an N vacancy with added OH near the interface of Si3N4 on the polar faces of GaN, 1.4 Å into the GaN from interface 1, the Ga face, (0001), of GaN against Si3N4; HISS (remark: one site in one model; the passivant doesn't stay bonded at the defect; includes a wider rearrangement of the stack; the same calculation in HSE06 missed its lab check); (+2/0) charge transition level above the VBM of GaN 2.32 eV
Ge on Ga's site with added H near the interface of Al2O3 on GaN(0001), 3.5 Å into the GaN from interface 1, the Ga face, (0001), of GaN against Al2O3; HISS (remark: one site in one model; one charge is only metastable; the passivant doesn't stay bonded at the defect; its depth differs with its charge; the same calculation in HSE06 missed its lab check); (+2/+1) charge transition level above the VBM of GaN 4.84 eV
interstitial H atom near the interface of Al2SiO5 with GaN(0001), a-Al2SiO5 on N-face GaN(000-1), interface 2, 3.3 Å into the a-Al2SiO5, 1 O neighbours for q = +1, 2 Al for q = -1; DFT (r2SCAN) (remark: one site in one model; one charge is only metastable; the same calculation in HSE06 missed its lab check); (+1/0) charge transition level above the VBM of GaN 4.26 eV
N dangling bond backed by three Ga, with the N replaced by S, near the SiO2/polar GaN interfaces, distance from interface 2 1.1 Å, within GaN, (000-1) N-face in contact with SiO2; TASK (remark: one site in one model; a metastable level in HSE06; the defect moves or rebonds away from this site; the same calculation in HSE06 missed its lab check); (+2/+1) charge transition level above the VBM of GaN 0.79 eV